Crystal  Symmetry  Functional  Result
LiBa5GaN3F5  Pnma  r2SCAN  electron effective mass along the b axis 1.2 mₑ; electron effective mass along a 3.2 mₑ; electron effective mass along the c axis 4.7 mₑ
orthorhombic InBiS3  Ama2  r2SCAN+rVV10  electron effective mass along a 0.23 mₑ; electron effective mass along the b axis 0.35 mₑ; electron effective mass along the c axis 0.82 mₑ
rhombohedral LaRbS2  R-3m  r2SCAN+rVV10  ab-plane effective electron mass 0.67 mₑ; electron effective mass along the c axis 0.68 mₑ
tetragonal Ni2K2RbF7  I4/mmm  r2SCAN+U  ab-plane effective electron mass 3.0 mₑ
Rb5P4  C2/m  r2SCAN+rVV10  electron effective mass along a direction 10° from [001] 1.2 mₑ; electron effective mass along the b axis 1.6 mₑ; m_e* (10° from a*) 4.1 mₑ
GdScGe2O7  C2  r2SCAN  electron effective mass along a direction 22° from [001] 0.42 mₑ; conduction-band effective mass normal to that direction 0.53 mₑ
rhombohedral BaCO3  R3m  r2SCAN  ab-plane effective electron mass 1.1 mₑ; electron effective mass along the c axis 1.3 mₑ
monoclinic WCaO4  P2_1/c  r2SCAN  electron effective mass along the c axis 0.30 mₑ; electron effective mass along the b axis 0.54 mₑ